Simulation summary

Q: What does HSEsol give for the (11-20) surface of CuPt-ordered Ga2PAs (R3m) (3.9 Å film)?
A: The ionization potential is 5.90 eV.

Q: What does DFT (LDA) give for the Ba2AgCu(0 1 0) surface (P21/m, #11) (6.9 Å thick film) (remark: doubtful: it includes the strain energy of another functional's geometry)?
A: The surface energy is 0.80 J/m².

Q: What does DFT-r2SCAN give for the (10-11) surface of Y2Se3 (R-3c) (8.8 Å film)?
A: The ionization potential is 6.70 eV.

Task: estimate the DFT-r2SCAN result for a neutral selenium monovacancy (V_Se) in NaZnSeH (R-3m, #166) (32 atoms per supercell).
Answer: mean outward shift of the defect site's first shell of neighbours -0.367 Å and largest shift of a host atom 0.371 Å

Task: estimate the r2SCAN+SOC result for the V2WRh(1 1 0) surface (P4/mmm, #123) (4.3 Å thick film) (remark: doubtful: it includes the strain energy of another functional's geometry).
Answer: surface energy 2.60 J/m²

Task: estimate the DFT-r2SCAN result for a neutral gallium antisite on the chromium site (Ga_Cr) in MgCrGaS4 (Imma, #74) (28 atoms per supercell).
Answer: calculated widest gap near the Fermi level 1.299 eV and calculated gap between filled and empty levels 1.299 eV

Q: What does HSE12s give for a (001)-oriented slab of iron(II) fluoride (approximately 10 Å thick, with Cl on the outermost F sites)?
A: The net magnetic moment is 1.33 μB per atom.

Q: What does DFT-r2SCAN give for a neutral mercury antisite on the cadmium site (Hg_Cd) (site 1 of 2) in ordered Cd0.8Hg0.2Te (I-4m2, #119) (pure-element reservoirs, 30-atom supercell)?
A: The formation energy is 0.76 eV.

Task: estimate the BLYP result for the (100) surface of Cu2GeSSe2 (Cmc21) (17.3 Å film) (remark: doubtful: it includes the strain energy of another functional's geometry).
Answer: surface energy 0.10 J/m²

Q: What does vdW-DF give for the (010) surface of Ca2Pd2Bi (C2/c) (8.5 Å film)?
A: The work function is 3.14 eV.

Q: What does r2SCAN+D3(BJ)-ATM+SOC give for Sr2Rh5Zn5 (Pmmm, #47)?
A: The density of states within about 0.4 eV of the Fermi level is 0.567 states/eV per atom.

Task: estimate the EAM (force field) result for the Ag4Cu(1 1 0) surface (C2/c, #15) (8.7 Å thick film).
Answer: surface energy 1.14 J/m²

Q: What does DFT-PBEsol give for the RhPtGe(1 1 0) surface (F-43m, #216) (6.1 Å thick film)?
A: The work function is 5.20 eV.

Q: What does WC give for TaW3MoN5 (P3m1, #156)?
A: The density of states within about 0.4 eV of the Fermi level is 0.457 states/eV per atom.

Q: What does SCAN+rVV10 give for a neutral native oxygen interstitial (O_i) in titanium orthosilicate (P-421m, #113) (48 atoms per supercell)?
A: The calculated widest gap near the Fermi level is 2.296 eV and the calculated gap between filled and empty levels is 2.296 eV.

Task: estimate the DFT-HSE06 result for a neutral copper antisite on the tin site (Cu_Sn) in Ni3AgCu2Sn2 (P-4m2, #115) (pure-element reservoirs, 32-atom supercell) (remark: doubtful: it includes the strain energy of another functional's geometry).
Answer: formation energy 0.86 eV